{"compound": "wurtzite gallium(III) nitride", "space_group": "#186", "system": "F_i-As_N complex, charge 0, spin 1/2, about Cs symmetry, nucleus: Ga with 3 N at 1.90 to 1.92 Å and 1 As at 2.31 Å, 2.31 Å from the atom with the most spin", "method": "HSE06 hybrid DFT", "remark": "this charge is never the stable one; the isotropic part lacks core polarization", "smallest-magnitude principal value of the ⁶⁹Ga hyperfine tensor [MHz]": 24.0, "gallium-69 hyperfine parameter along the principal axis of second-strongest coupling [MHz]": 24.0, "principal value of A(⁶⁹Ga) with the greatest magnitude [MHz]": 190}
{"compound": "beta-Ga2O3", "space_group": "C2/m", "system": "Ca on Ga's site, charge +1, spin 1, on the Ga site with 6 O at a mean 2.00 Å, about C1 symmetry, nucleus: Ga with 4 O at 1.81 to 1.88 Å, 3.59 Å from the atom with the most spin", "method": "HSE06 hybrid DFT", "remark": "the isotropic part lacks core polarization", "smallest-magnitude principal value of the ⁶⁹Ga hyperfine tensor [MHz]": -29.9, "gallium-69 hyperfine parameter along the principal axis of second-strongest coupling [MHz]": -30.1, "principal value of A(⁶⁹Ga) with the greatest magnitude [MHz]": -31.2}
{"compound": "zinc-blende GaAs", "space_group": "F-43m", "system": "Ga on As's site next to Te on As's site, charge 0, spin 1/2, about Cs symmetry, nucleus: Ga with 1 Ga at 2.39 Å, 2 As at 2.44 Å and 1 Te at 2.77 Å, 2.39 Å from the atom with the most spin", "method": "HSE06 hybrid DFT", "remark": "the isotropic part lacks core polarization", "smallest-magnitude principal value of the ⁶⁹Ga hyperfine tensor [MHz]": 202, "gallium-69 hyperfine parameter along the principal axis of second-strongest coupling [MHz]": 211, "principal value of A(⁶⁹Ga) with the greatest magnitude [MHz]": 247}